1. TiSSe in Pc: LDA (remark: doubtful: it includes the strain energy of another functional's geometry) total energy with respect to the I212121-ordered phase 0.002 meV atom⁻¹
2. MgSiAsP in C2, C2 order: ωB97X (remark: doubtful: it includes the strain energy of another functional's geometry) total energy with respect to the I212121-ordered phase 0.504 meV atom⁻¹
3. CdGePSb in Pc, P1 order with 50% unlike pairs: HSE06 (remark: doubtful: it includes the strain energy of another functional's geometry) total energy with respect to the I212121-ordered phase 11.71 meV atom⁻¹
4. CuAlSTe in Pmm2: vdW-DF-cx (remark: doubtful: it includes the strain energy of another functional's geometry) total energy with respect to the I212121-ordered phase 8.769 meV atom⁻¹